Calculated properties

monoclinic Co$_4$In$_4$Sn$_2$BiSb in Pm, No. 6 / DFT (PBEsol) / density of states within about 0.4 eV of the Fermi energy 0.747 states/eV per atom / Hill-averaged shear modulus G$_H$ 37.13 GPa / polycrystalline Young's modulus (Hill) 98.97 GPa / highest Gamma-point phonon wavenumber of the calculated cell 207.1 1/cm / mixing energy relative to Co$_2$In$_2$SnSb and Co$_2$In$_2$SnBi in the R3m structure 0.237 meV/atom / ν$_{VRH}$ 0.333
monoclinic Rh$_6$PtGa in C2/m, No. 12, v$_{\mathrm{Ga}}$ (q = 0), 32-atom supercell / DFT (r2SCAN) / density of states within about 0.4 eV of the Fermi energy 1.193 states/eV per atom